Computed values

Y2FeRu (211) [I4/mmm] by r²SCAN → γ_surf 1.2 J/m²
Na2Cd3S6 (001) [P-4m2] by r2SCAN+rVV10 → γ_surf 0.1 J/m²